DFT-r2SCAN gives La$_{2}$Rh$_{3}$CuSn$_{4}$ (space group P$\bar{4}$m2, No. 115) a plasma frequency of 4.24 eV, a rms Fermi velocity of 4.83 ×10⁵ m/s, a resistivity times mean free path of 13.8 ×10⁻¹⁶ Ω m², a lowest plasma frequency of 2.74 eV, a highest plasma frequency of 4.82 eV and a resistivity times mean free path along best axis of 10.8 ×10⁻¹⁶ Ω m². DFT-r2SCAN predicts that Pd6PtCu5 (space group Cmmm) has a plasma frequency of 4.69 eV, a rms Fermi velocity of 4.01 ×10⁵ m/s, a resistivity times mean free path of 10.4 ×10⁻¹⁶ Ω m², a lowest plasma frequency of 4.15 eV, a highest plasma frequency of 4.99 eV and a resistivity times mean free path along best axis of 9.14 ×10⁻¹⁶ Ω m². DFT-r2SCAN gives ZrTi$_{3}$Cu$_{2}$ (space group P4mm, No. 99) a plasma frequency of 2.99 eV, a rms Fermi velocity of 3.34 ×10⁵ m/s, a resistivity times mean free path of 19.6 ×10⁻¹⁶ Ω m², a lowest plasma frequency of 2.22 eV, a highest plasma frequency of 3.32 eV and a resistivity times mean free path along best axis of 16.1 ×10⁻¹⁶ Ω m². DFT-r2SCAN gives Sc$_{4}$PtZn$_{3}$ (space group P4/mmm, No. 123) a plasma frequency of 4.43 eV, a rms Fermi velocity of 4.54 ×10⁵ m/s, a resistivity times mean free path of 12.2 ×10⁻¹⁶ Ω m², a lowest plasma frequency of 3.85 eV, a highest plasma frequency of 4.69 eV and a resistivity times mean free path along best axis of 11.2 ×10⁻¹⁶ Ω m². DFT-r2SCAN gives Zr$_{2}$Ti (space group Cmcm, No. 63) a plasma frequency of 3.04 eV, a rms Fermi velocity of 2.94 ×10⁵ m/s, a resistivity times mean free path of 17.2 ×10⁻¹⁶ Ω m², a lowest plasma frequency of 2.31 eV, a highest plasma frequency of 3.39 eV and a resistivity times mean free path along best axis of 13.7 ×10⁻¹⁶ Ω m². DFT-r2SCAN predicts that TaRh$_{2}$Zn (space group I4/mmm, No. 139) has a plasma frequency of 4.24 eV, a rms Fermi velocity of 3.79 ×10⁵ m/s, a resistivity times mean free path of 11.5 ×10⁻¹⁶ Ω m², a lowest plasma frequency of 2.26 eV, a highest plasma frequency of 4.94 eV and a resistivity times mean free path along best axis of 8.58 ×10⁻¹⁶ Ω m². DFT-r2SCAN predicts that Ta$_{2}$Ge (space group I4/mcm, No. 140) has a plasma frequency of 3.73 eV, a rms Fermi velocity of 3.90 ×10⁵ m/s, a resistivity times mean free path of 14.8 ×10⁻¹⁶ Ω m², a lowest plasma frequency of 3.35 eV, a highest plasma frequency of 4.39 eV and a resistivity times mean free path along best axis of 10.5 ×10⁻¹⁶ Ω m². DFT-r2SCAN predicts that LaCo$_{3}$Cu$_{2}$ (space group P6/mmm, No. 191) has a plasma frequency of 2.71 eV, a rms Fermi velocity of 3.45 ×10⁵ m/s, a resistivity times mean free path of 24.7 ×10⁻¹⁶ Ω m², a lowest plasma frequency of 2.47 eV, a highest plasma frequency of 3.13 eV and a resistivity times mean free path along best axis of 17.7 ×10⁻¹⁶ Ω m². DFT-r2SCAN gives Ca$_{2}$Mg$_{6}$Sn$_{3}$ (space group P$\bar{6}$2m, No. 189) a plasma frequency of 2.56 eV, a rms Fermi velocity of 4.98 ×10⁵ m/s, a resistivity times mean free path of 39.8 ×10⁻¹⁶ Ω m², a lowest plasma frequency of 1.95 eV, a highest plasma frequency of 3.46 eV and a resistivity times mean free path along best axis of 23.4 ×10⁻¹⁶ Ω m². DFT-r2SCAN gives CuAgAl (space group C2/m) a plasma frequency of 7.39 eV, a rms Fermi velocity of 11.2 ×10⁵ m/s, a resistivity times mean free path of 10.5 ×10⁻¹⁶ Ω m², a lowest plasma frequency of 7.07 eV, a highest plasma frequency of 7.83 eV and a resistivity times mean free path along best axis of 9.70 ×10⁻¹⁶ Ω m². DFT-r2SCAN gives La$_{3}$ZrP$_{5}$ (space group P6$_{3}$/mcm, No. 193) a plasma frequency of 3.30 eV, a rms Fermi velocity of 6.23 ×10⁵ m/s, a resistivity times mean free path of 31.9 ×10⁻¹⁶ Ω m², a lowest plasma frequency of 1.86 eV, a highest plasma frequency of 5.07 eV and a resistivity times mean free path along best axis of 16.1 ×10⁻¹⁶ Ω m². DFT-r2SCAN predicts that HfSn$_{2}$ (space group Fddd, No. 70) has a plasma frequency of 5.19 eV, a rms Fermi velocity of 8.27 ×10⁵ m/s, a resistivity times mean free path of 16.1 ×10⁻¹⁶ Ω m², a lowest plasma frequency of 5.02 eV, a highest plasma frequency of 5.38 eV and a resistivity times mean free path along best axis of 14.4 ×10⁻¹⁶ Ω m². DFT-r2SCAN predicts that ScTi2Rh3 (space group P4/mmm) has a plasma frequency of 4.18 eV, a rms Fermi velocity of 3.49 ×10⁵ m/s, a resistivity times mean free path of 10.7 ×10⁻¹⁶ Ω m², a lowest plasma frequency of 3.85 eV, a highest plasma frequency of 4.77 eV and a resistivity times mean free path along best axis of 8.83 ×10⁻¹⁶ Ω m². DFT-r2SCAN predicts that CaRhPdAl$_{5}$ (space group Imm2, No. 44) has a plasma frequency of 4.90 eV, a rms Fermi velocity of 6.25 ×10⁵ m/s, a resistivity times mean free path of 13.6 ×10⁻¹⁶ Ω m², a lowest plasma frequency of 4.14 eV, a highest plasma frequency of 5.69 eV and a resistivity times mean free path along best axis of 10.5 ×10⁻¹⁶ Ω m². DFT-r2SCAN gives Sr$_{2}$Pd$_{2}$Ag (space group Immm, No. 71) a plasma frequency of 4.28 eV, a rms Fermi velocity of 7.55 ×10⁵ m/s, a resistivity times mean free path of 20.7 ×10⁻¹⁶ Ω m², a lowest plasma frequency of 3.72 eV, a highest plasma frequency of 4.62 eV and a resistivity times mean free path along best axis of 18.7 ×10⁻¹⁶ Ω m². DFT-r2SCAN gives Y$_{4}$PtS$_{2}$ (space group Cmcm, No. 63) a plasma frequency of 2.48 eV, a rms Fermi velocity of 3.52 ×10⁵ m/s, a resistivity times mean free path of 30.1 ×10⁻¹⁶ Ω m², a lowest plasma frequency of 1.50 eV, a highest plasma frequency of 3.48 eV and a resistivity times mean free path along best axis of 16.3 ×10⁻¹⁶ Ω m². DFT-r2SCAN predicts that VNi2Pt5 (space group Pbam) has a plasma frequency of 3.70 eV, a rms Fermi velocity of 2.74 ×10⁵ m/s, a resistivity times mean free path of 11.9 ×10⁻¹⁶ Ω m², a lowest plasma frequency of 2.87 eV, a highest plasma frequency of 4.48 eV and a resistivity times mean free path along best axis of 9.06 ×10⁻¹⁶ Ω m². r²SCAN+rVV10 gives Y4SnTe3 (space group Cmmm) a plasma frequency of 4.06 eV, a rms Fermi velocity of 6.95 ×10⁵ m/s, a resistivity times mean free path of 21.6 ×10⁻¹⁶ Ω m², a lowest plasma frequency of 3.99 eV, a highest plasma frequency of 4.16 eV and a resistivity times mean free path along best axis of 21.1 ×10⁻¹⁶ Ω m². DFT-r2SCAN gives NiSn$_{2}$ (space group Fm$\bar{3}$m, No. 225) a plasma frequency of 6.40 eV, a rms Fermi velocity of 9.25 ×10⁵ m/s and a resistivity times mean free path of 11.7 ×10⁻¹⁶ Ω m². DFT-r2SCAN gives CaHfPd$_{2}$ (space group P4/mmm, No. 123) a plasma frequency of 4.90 eV, a rms Fermi velocity of 5.76 ×10⁵ m/s, a resistivity times mean free path of 12.6 ×10⁻¹⁶ Ω m², a lowest plasma frequency of 4.40 eV, a highest plasma frequency of 5.13 eV and a resistivity times mean free path along best axis of 12.1 ×10⁻¹⁶ Ω m². DFT-r2SCAN gives CaMnP₂ (calcium manganese phosphide) (space group Pnma) a plasma frequency of 0.96 eV, a rms Fermi velocity of 3.66 ×10⁵ m/s, a resistivity times mean free path of 290 ×10⁻¹⁶ Ω m², a lowest plasma frequency of 0.20 eV, a highest plasma frequency of 1.48 eV and a resistivity times mean free path along best axis of 150 ×10⁻¹⁶ Ω m². DFT-r2SCAN predicts that Ti$_{3}$Nb$_{2}$In$_{2}$ (space group C2/m, No. 12) has a plasma frequency of 2.57 eV, a rms Fermi velocity of 2.90 ×10⁵ m/s, a resistivity times mean free path of 23.1 ×10⁻¹⁶ Ω m², a lowest plasma frequency of 2.03 eV, a highest plasma frequency of 3.15 eV and a resistivity times mean free path along best axis of 16.2 ×10⁻¹⁶ Ω m². DFT-r2SCAN predicts that Ba$_{2}$Mg$_{3}$AgSn$_{4}$ (space group P$\bar{4}$m2, No. 115) has a plasma frequency of 3.10 eV, a rms Fermi velocity of 5.33 ×10⁵ m/s, a resistivity times mean free path of 29.8 ×10⁻¹⁶ Ω m², a lowest plasma frequency of 2.00 eV, a highest plasma frequency of 3.52 eV and a resistivity times mean free path along best axis of 24.3 ×10⁻¹⁶ Ω m². DFT-r2SCAN predicts that TiAl (space group Pnma, No. 62) has a plasma frequency of 2.24 eV, a rms Fermi velocity of 2.66 ×10⁵ m/s, a resistivity times mean free path of 30.1 ×10⁻¹⁶ Ω m², a lowest plasma frequency of 1.99 eV, a highest plasma frequency of 2.41 eV and a resistivity times mean free path along best axis of 25.7 ×10⁻¹⁶ Ω m².